First-principles data

## Mn₃Co₄Ge (I4/mmm, no. 139), biaxially strained by +0.8% in the (100) plane
DFT-PBEsol results
DOS within ~0.2 eV of EF: 0.588 states/eV per atom
spin polarization near EF: 98.33 %
largest local magnetic moment (spin contribution): 2.913 μB
strain energy Es: 1.925 meV/atom
half-trace of the in-plane stress tensor (compression negative): 3.339 GPa

## Pb₂Cd₂SeSTe₂ (Pm, no. 6)
hybrid DFT (HSE06) results
remark: without LO-TO splitting
highest-frequency Γ mode without LO–TO splitting: 195 cm^-1